DFT results

Q: What does PBEsol ΔSCF on r2SCAN+rVV10 geometries give for a C atom (bonded to 3 H and Hf) of intact adsorbed HfCp2Me2 on O(2×1)/Mo(110) with threefold-hollow adsorption at θ_O = 0.5 (at a coverage of 0.89/nm²) (remark: its lab check passed, but had no case like this; at best metastable, as a reacted form is lower; the hole is probably overscreened in this small cell)?
A: The core-level C 1s binding energy (from the Fermi level, calibrated to one measured line) is 283.64 eV.

Q: What does PBEsol ΔSCF on r2SCAN+rVV10 geometries give for a C atom (bonded to 3 H and Al) of intact adsorbed AlMeCl2 on p(2×2) asymmetric-dimer reconstruction of clean Si(100) (at a coverage of 0.85/nm²) (remark: its lab check passed, but had no case like this; at best metastable, as a reacted form is lower)?
A: The core-level C 1s binding energy (from the vacuum level of the adsorbate-free surface, calibrated to one measured line) is 289.12 eV.

Task: estimate the PBEsol ΔSCF on r2SCAN+rVV10 geometries result for a C atom (in a molecule with no bond to the surface; bonded to 3 H and C; one of 2 alike) of intact adsorbed acetone on a-SiO2 (4.1 OH/nm²) (at a coverage of 0.69/nm²) (remark: its lab check passed, but had no case like this; one small patch, and a learned potential made the glass; the surface is metastable, as it has a lower form; at best metastable, as a reacted form is lower).
Answer: core-level C 1s binding energy (from the vacuum level of the adsorbate-free surface, calibrated to one measured line) 290.99 eV

Q: What does PBEsol ΔSCF on r2SCAN+rVV10 geometries give for a C atom (bonded to 2 F and C, and to Ir of the surface) of intact adsorbed hexafluorobutadiene on Ir(111) with one fcc-bound O atom per four top-layer Ir atoms (2×2 periodicity) (at a coverage of 0.98/nm²) (remark: its lab check passed, but had no case like this; at best metastable, as a reacted form is lower; a bond of the surface opens)?
A: The core-level C 1s binding energy (from the Fermi level, calibrated to one measured line) is 287.70 eV.

Q: What does HSE06 ΔSCF on r2SCAN+rVV10 geometries give for a C atom (bonded to 2 H and 2 C; one of 2 alike) of intact adsorbed BuNH2 on hydroxylated monoclinic HfO2(-111), with 2.3 terminal OH and 2.3 bridging OH per nm² (coverage 0.76 per nm²) (remark: its lab check passed, but had no case like this)?
A: The core-level C 1s binding energy (from the vacuum level of the adsorbate-free surface, calibrated to one measured line) is 290.25 eV.

Task: estimate the r2SCAN ΔSCF on r2SCAN+rVV10 geometries result for a C atom (bonded to 3 H and N) of intact adsorbed HNEtMe on clean (010)-oriented NiSi surface (Pnma convention, b shorter than a and c) (at a coverage of 0.89/nm²) (remark: its lab check passed, but had no case like this; the thin slab distorts; the surface is metastable, as it has a lower form).
Answer: core-level C 1s binding energy (from the Fermi level, calibrated to one measured line) 286.43 eV

Task: estimate the PBEsol ΔSCF on r2SCAN+rVV10 geometries result for a C atom (bonded to 2 H, C and Al; one of 3 alike) of gaseous triethylaluminium (AlEt3) (single molecule in vacuum) (remark: its lab check passed, but lacked some of these elements).
Answer: core-level C 1s binding energy (from the vacuum level, calibrated to one measured line) 289.48 eV and core-level C 1s binding-energy shift (relative to C bonded to 4 H in gaseous CH4) -1.36 eV

Task: estimate the HSE06 ΔSCF on r2SCAN+rVV10 geometries result for a C atom (bonded to 2 H, N and C; one of 3 alike) of intact adsorbed Hf(NEtMe)4 on bare monoclinic ZrO2(-111) (coverage 0.75 per nm²) (remark: its lab check passed, but had no case like this).
Answer: core-level C 1s binding energy (from the vacuum level of the adsorbate-free surface, calibrated to one measured line) 290.37 eV

Task: estimate the RPBE ΔSCF on r2SCAN+rVV10 geometries result for a C atom (bonded to H and 2 C; C-C 1.39 to 1.40 Å; one of 2 alike) of gaseous aniline (single molecule in vacuum).
Answer: core-level C 1s binding energy (from the vacuum level, calibrated to one measured line) 289.78 eV and core-level C 1s binding-energy shift (relative to C bonded to 4 H in gaseous CH4) -1.07 eV

Task: estimate the RPBE ΔSCF on r2SCAN+rVV10 geometries result for a C atom (bonded to 2 H, O and C) of intact adsorbed EtOH on clean C54-TiSi2(001) (at a coverage of 0.64/nm²) (remark: its lab check passed, but had no case like this; the thin slab distorts; the surface is metastable, as it has a lower form).
Answer: core-level C 1s binding energy (from the Fermi level, calibrated to one measured line) 287.37 eV

Q: What does HSE06 ΔSCF on r2SCAN+rVV10 geometries give for a C atom (bonded to 3 H and C; one of 2 alike) of intact adsorbed AlMe2(OiPr) on bare α-Al2O3 (0001) substrate (at a coverage of 0.73/nm²) (remark: its lab check passed, but had no case like this; at best metastable, as a reacted form is lower)?
A: The core-level C 1s binding energy (from the vacuum level of the adsorbate-free surface, calibrated to one measured line) is 290.04 eV.

Task: estimate the PBEsol ΔSCF on r2SCAN+rVV10 geometries result for a C atom (bonded to 3 H and C; the 2nd highest in binding energy of 3 such) of gaseous di-sec-butylamine (HNsBu2) (single molecule in vacuum).
Answer: core-level C 1s binding energy (from the vacuum level, calibrated to one measured line) 290.13 eV and core-level C 1s binding-energy shift (relative to C bonded to 4 H in gaseous CH4) -0.71 eV

Task: estimate the r2SCAN ΔSCF on r2SCAN+rVV10 geometries result for a C atom (bonded to 3 H and C; C-C 1.52 Å) of gaseous N,N'-di-tert-butylacetamidine (HtBu-amd) (isolated molecule).
Answer: core-level C 1s binding energy (from the vacuum level, calibrated to one measured line) 290.59 eV, core-level C 1s binding-energy shift (relative to C bonded to 4 H in gaseous CH4) -0.25 eV, initial-state part of the C 1s shift (relative to C bonded to 4 H in gaseous CH4) 0.64 eV and final-state (screening) part of the C 1s shift (relative to C bonded to 4 H in gaseous CH4) -0.89 eV

Task: estimate the RPBE ΔSCF on r2SCAN+rVV10 geometries result for a C atom (bonded to 2 H, C and Ga; one of 3 alike) of intact adsorbed GaEt3 on TiN(111), with a full layer of O in the places of the next N, and H on one O in three (coverage 1.08 per nm²) (remark: its lab check passed, but had no case like this; an idealized termination; the hole is probably overscreened in this small cell).
Answer: core-level C 1s binding energy (from the Fermi level, calibrated to one measured line) 284.16 eV

Task: estimate the PBEsol ΔSCF on r2SCAN+rVV10 geometries result for a C atom (in CH3AlCl; bonded to 3 H and Al) of reacted AlMeCl2 (split into CH3AlCl (on Ru) and Cl (on Al and Ru)) on bare RuAl(110) (coverage 1.00 per nm²) (remark: its lab check passed, but had no case like this; other products may be lower).
Answer: core-level C 1s binding energy (from the Fermi level, calibrated to one measured line) 283.21 eV

Task: estimate the HSE06 ΔSCF on r2SCAN+rVV10 geometries result for a C atom (bonded to O and 3 C; one of 4 alike) of gaseous tetrakis(tert-butoxo)titanium (Ti(OtBu)4) (single molecule in vacuum).
Answer: core-level C 1s binding energy (from the vacuum level, calibrated to one measured line) 291.84 eV and core-level C 1s binding-energy shift (relative to C bonded to 4 H in gaseous CH4) 0.99 eV